First-principles data

We ran optB88-vdW//rev-vdW-DF2 on the reaction CH2CN* → CH2* + CN* on Al/Co-terminated CoAl(110) (remark: not checked against measurements) and found that its reaction energy (each species adsorbed separately) is 0.16 eV.
When a Sc interstitial (Sc_i) in diamond cubic Si (charge 0, spin 3/2, about Td symmetry, nucleus: Si with 4 Si at 2.35 to 2.36 Å, 5.96 Å from the atom with the most spin, mean of 12 alike) is calculated with r2SCAN on HSE06 geometries (remark: the ground state is unsure; sensitive to the k-mesh), the net spin on the atom (in its Voronoi cell) is 0.009 electrons.